DFT results

Crystal	Symmetry	System	Functional	Mean tensile surface stress (τ_11 + τ_22)/2 [N/m]
Fe8Al	I4/mmm	(101) surface, ending in 3 Fe over Fe2Al	r²SCAN	1.8
titanium nitride Ti₆N	P-31m	(2-1-11) facet, terminated by 3 Ti, with N beneath	r²SCAN	1.6
VZn3	P4/mmm	(111) surface, ending in VZn3 over VZn3	r²SCAN	0.7
silver nickel rhodium oxide Ag₂NiRhO₄	P2/m	(11-1) facet, terminated by 2 O, with Ag₂NiRh beneath	r²SCAN	1.6
cesium chromium chloride Cs₃Cr₂Cl₉	P6₃/mmc	(0001) facet, Cs-terminated, with 3 Cl beneath	r2SCAN+U+rVV10	0.1
calcium tin phosphide CaSnP	P4/nmm	(100) facet, terminated by a half-occupied layer of CaSnP, with CaSnP beneath	r2SCAN+rVV10	0.5
AuInO2	R-3m	(01-15) surface, ending in half a plane of Au over O	r²SCAN	0.4
silicon dicarbodiimide (Si(CN₂)₂)	Pn-3m	(100) facet, terminated by a half-occupied layer of Si, with 2 N beneath	r²SCAN	-0.1
PuSn₃ intermetallic	Pm-3m	(110) facet, terminated by a half-occupied layer of PuSn, with 2 Sn beneath	r²SCAN	1.0
thorium osmium boride ThOs₂B₂	Fddd	(010) facet, B-terminated, with ThOs₂ beneath	r²SCAN	3.4
CuAl intermetallic	P2₁/m	(10-3) facet, CuAl-terminated, with CuAl beneath	r²SCAN	3.0
YAsS (100) surface	Pnma	S-terminated, with Y beneath	r²SCAN	2.7
Zr3NiO	Cmcm	(010) surface, ending in half a plane of O over Zr	r²SCAN	0.8
MoSi	P4/nmm	(100) surface, ending in half a plane of MoSi over MoSi	r²SCAN	2.6
Cu2CdSiS4	Pmn21	(110) surface, ending in CdS over CuS	r²SCAN	-0.3
BaSrZn₂Sn₂ intermetallic	P-3m1	(10-10) facet, terminated by Zn (out of ZnSn), with Sn (out of ZnSn) and BaSr beneath	r²SCAN	0.1
Sc₂TeSe₂ (010) surface	Immm	Sc₂TeSe₂-terminated, with Sc₂TeSe₂ beneath	r2SCAN+rVV10	0.8
palladium germanide Pd₄Ge	Cmmm	(110) facet, Pd-terminated, with Pd and Ge beneath	r²SCAN	0.8
barium silver bismuth phosphide BaAg₂BiP	P4/nmm	(100) facet, BaAg₂BiP-terminated, with BaAg₂BiP beneath	r2SCAN+rVV10	1.3
LaNiGa2	Cmmm	(001) surface, ending in half a plane of La2Ga over Ni2Ga3	r²SCAN	1.2
Cu3Au-type PtCu₃ (110) surface	-	terminated by a half-occupied layer of PtCu, with 2 Cu beneath	r²SCAN	1.7
bismuth disulfide (BiS₂)	C2/m	(001) facet, S-terminated, with S and Bi beneath	r2SCAN+rVV10	0.1
CrB-type YGe (001) surface	-	YGe-terminated, with YGe beneath	r²SCAN	2.2
strontium iron nitride Sr₈Fe₃N₈	C2/m	(010) facet, Sr₈Fe₃N₈-terminated, with Sr₈Fe₃N₈ beneath	r²SCAN	1.1